Simulation summary

zinc- and titanium-codoped wurtzite AlN, with 16.7% and 16.7% of cation sites occupied, respectively, zero pressure, single Al32Zn8Ti8N48 SQS realization, lowest switching path found with all atoms free to move independently, 48 f.u. by HSE06 on r2SCAN+rVV10 geometries (remark: not checked against measurements) -> polarization switching barrier 82.9 meV per formula unit
calcium- and zirconium-codoped wurtzite AlN, with 8.33% and 8.33% of cation sites occupied, respectively, zero pressure, single Al40Ca4Zr4N48 SQS realization, lowest switching path found with all atoms free to move independently, 48 f.u. by LDA (remark: not checked against measurements) -> polarization switching barrier 70.9 meV per formula unit
magnesium- and niobium-codoped wurtzite GaN, with 4.17% and 2.08% of cation sites occupied, respectively, no applied stress, one quasirandom Ga45Mg2NbN48 supercell, single-domain homogeneous reversal by way of the h-BN-type structure by r²SCAN (remark: not checked against measurements) -> polarization switching barrier 437.3 meV per formula unit, E_reversed − E_initial (dopants fixed in place) 0.4 meV per formula unit, spontaneous polarisation along c, taken as half the switched charge 131.9 μC/cm²
polar orthorhombic Hf0.5Zr0.5O2 (space group 29) with a cation-site Ge fraction of 6.25%, uniform switching with polar-spacer interchange, (111) film, ε_biax = -1%, one quasirandom Hf15Zr15Ge2O64 cell by GGA-PBEsol (remark: not checked against measurements) -> polarization switching barrier 30.3 meV per formula unit, E_reversed − E_initial (dopants fixed in place) -0.3 meV per formula unit, spontaneous polarisation along c, taken as half the switched charge 47.9 μC/cm²
wurtzite GaN with 8.33% Y on the cation sublattice, zero pressure, single Ga44Y4N48 SQS realization, lowest switching path found with all atoms free to move independently, 48 f.u. by r2SCAN+rVV10 (remark: not checked against measurements) -> polarization switching barrier 101.7 meV per formula unit
polar orthorhombic HfO2 with both Si substitution (6.25% of cation sites) and uncompensated O-site vacancies (1.56% of O sites), fully relaxed, one Hf30Si2O63 SQS, uniform switching through the tetragonal P4_2/nmc structure by LDA (remark: not checked against measurements; the tetragonal structure is distorted) -> polarization switching barrier 60.3 meV per formula unit, E_reversed − E_initial (dopants fixed in place) 30.5 meV per formula unit, spontaneous polarisation along c, taken as half the switched charge 48.9 μC/cm²
zinc- and silicon-codoped wurtzite AlN, with 8.33% and 8.33% of cation sites occupied, respectively, no applied stress, one quasirandom Al40Zn4Si4N48 supercell, single-domain homogeneous reversal by way of the h-BN-type structure by r2SCAN+rVV10 (remark: not checked against measurements) -> polarization switching barrier 258.6 meV per formula unit, E_reversed − E_initial (dopants fixed in place) 0.7 meV per formula unit, spontaneous polarisation along c, taken as half the switched charge 136.5 μC/cm²
polar Pca2₁ phase of ZrO2 with 3.12 cat.% Sr and compensating vacancies on 1.56% of O sites, film orientation (111), biaxial strain -1%, one Zr31SrO63 SQS, switching path: uniform, via Pbcm, oxygen through the cation planes by LDA (remark: not checked against measurements) -> polarization switching barrier 125.6 meV per formula unit, E_reversed − E_initial (dopants fixed in place) -0.7 meV per formula unit, spontaneous polarisation along c, taken as half the switched charge 63.5 μC/cm²
wurtzite AlN with 16.7% Lu on the cation sublattice, (0001) epitaxial film, 0% biaxial strain, alloy modeled by one Al40Lu8N48 SQS, polarization reversal of 48 formula units along the lowest path found without constraints by r²SCAN (remark: not checked against measurements) -> polarization switching barrier 73.0 meV per formula unit
polar Pca2₁ phase of ZrO2 with 3.12 cat.% Ni and compensating vacancies on 1.56% of O sites, 0 GPa, one Zr31NiO63 quasirandom supercell, spatially uniform +P to −P switching, cross-plane oxygen motion through Pbcm by r2SCAN+rVV10 (remark: not checked against measurements) -> polarization switching barrier 129.8 meV per formula unit, E_reversed − E_initial (dopants fixed in place) 0.0 meV per formula unit, spontaneous polarisation along c, taken as half the switched charge 66.3 μC/cm²
polar orthorhombic (Pca21) ZrO2 with Ba on 3.12% of the cation sites and compensating vacancies on 1.56% of the O sites, (111) film at +1% biaxial strain, one quasi-random Zr31BaO63 cell, lowest unconstrained path found for polarization reversal in 32 formula units by r²SCAN (remark: not checked against measurements) -> polarization switching barrier 41.9 meV per formula unit
polar orthorhombic Hf0.5Zr0.5O2 whose cation sites are 3.12% La and 3.12% Sc, with 1.56% of the O sites vacant to compensate, 0 GPa, one Hf15Zr15LaScO63 quasirandom supercell, spatially uniform +P to −P switching, cross-plane oxygen motion through Pbcm by r2SCAN+rVV10 (remark: not checked against measurements) -> polarization switching barrier 142.5 meV per formula unit, E_reversed − E_initial (dopants fixed in place) -1.4 meV per formula unit, spontaneous polarisation along c, taken as half the switched charge 66.0 μC/cm²